Simulation summary

YLuSi₂O₇ (space group C2, #5) | PBE0@PBE | calculated lowest direct bandgap: 7.415 eV
B2 TaMo, +5.4% [001]/[110] shear strain | DFT-PBE (remark: doubtful) | strain-induced change in total energy: 9.831 meV atom⁻¹
ScIn2GaN4 (space group P3m1), at 2.5 GPa | DFT-PBE | cell length a: 3.456 angstrom | cell parameter along the c axis: 11.13 angstrom | mass density: 5.774 g/cc | mean NN distance: 2.064 angstrom | minimum first-shell distance around Ga: 1.945 angstrom | longest center-to-vertex distance in the Ga coordination polyhedron: 2.071 angstrom
GeSi₂N₄ (space group P2₁/m, #11), ε_biax = -1% in the (001) plane | DFT-PBE | mean atomic volume: 11.2 Å³/atom
platinum ditelluride, two-dimensional structure | DFT-PBE | calculated energy gap: 0.73 eV
Ti₃NbSi₂Ge₂ (space group Pmmm, #47) | TPSS | average DOS within approximately ±0.2 eV of the Fermi level: 0.592 states/eV per atom
RuNi (space group R3̄m, #166), (0001)-plane biaxial strain: +1.6%, cell clamped out of plane | DFT (LDA) | mean NN distance: 2.548 angstrom | minimum first-shell distance around Ni: 2.548 angstrom | longest center-to-vertex distance in the Ni coordination polyhedron: 2.611 angstrom
Al3P2As (space group I-4m2) | DFT-r2SCAN | lowest optical-branch frequency at the BZ center (negative for an imaginary mode): 116.4 cm^-1
Ta₂V₂C₃Si (space group R3m, #160) | DFT (LDA) | mass density: 9.851 g/cc | mean NN distance: 2.156 angstrom | cell length a: 3.002 angstrom | cell parameter along the c axis: 34.20 angstrom | average first-shell bond length around the V site: 2.058 angstrom
InScAl2O6 (space group P21/c) | DFT-PBE | ⟨dNN⟩ (In site, 4-fold coordination): 2.130 angstrom
CdMg3S3Se (space group P3m1) | PBE0@PBE | calculated energy gap: 3.85 eV
ditantalum pentoxide (space group Pmm2, #25), (001)-plane biaxial strain: +2%, cell clamped out of plane | DFT-PBE | strain-induced change in total energy: 13.03 meV atom⁻¹ | avg. in-plane stress (+ = tension): 8.608 GPa
diniobium pentoxide (space group Cmmm, #65), -0.8% uniaxial strain parallel to [100] | HSE06@PBE | calculated lowest direct bandgap: 4.096 eV; vs measured: unstrained Nb2O5 (orthorhombic, Pbam): band gap = 3.5 eV
CsCl-type NdCd, ε_biax = +1% in the (110) plane | LAK | average DOS within approximately ±0.2 eV of the Fermi level: 2.684 states/eV per atom | mean Fermi speed: 1.595 10⁵ m/s | electron spin polarization in an energy window around EF: 75.71 % | largest on-site spin moment: 3.328 μB | strain-induced change in total energy: -5.386 meV atom⁻¹ | avg. in-plane stress (+ = tension): 0.694 GPa
ordered Sn₀.₂₅Ge₀.₇₅ (space group P4̄m2, #115) | DFT-PBEsol | average DOS within approximately ±0.2 eV of the Fermi level: 0.053 states/eV per atom
Cr₂SbTe (space group P6̄m2, #187), ε_biax = -1.2% in the (0001) plane | DFT-r2SCAN | magnetization M: 1.75 Bohr magnetons per atom
GeSi₂ (space group P3̄m1, #164), -2.4% uniaxial strain parallel to [11̄00] | rSCAN | directionally averaged hole effective mass (harmonic mean): 0.178 m0 | strain-induced change in total energy: 6.350 meV atom⁻¹ | longitudinal stress in uniaxial tension (+) or compression (−): -4.025 GPa
MgAg₄Cd₂Sn (space group R3̄m, #166), -1.5% uniaxial strain parallel to [0001] | PBE+D3 | calculated energy gap: 0.00 eV
Mg2HfGeO6 (space group R3), at 4 GPa | PET-OMAD-S (machine-learned potential) | mean atomic volume: 10.2 Å³/atom
Mn2AlAs (space group P21) | PET-OMat-S (machine-learned potential) | E_f: -0.22 eV/atom
CuAlNBr (space group R3m, #160) | MS2 | calculated energy gap: 0.00 eV
GaGeSiO₆ (space group P2, #3), (010)-plane biaxial strain: +1.5%, cell clamped out of plane | DFT (LDA) | mean NN distance: 1.672 angstrom | minimum first-shell distance around Si: 1.609 angstrom | longest center-to-vertex distance in the Si coordination polyhedron: 1.623 angstrom
Ti₂InS₃ (space group P3̄m1, #164) | DFT-PBE | mean atomic volume: 19.5 Å³/atom
BaSrZr₂O₆ (space group Amm2, #38) | DFT-PBEsol | static dielectric constant κ: 63.0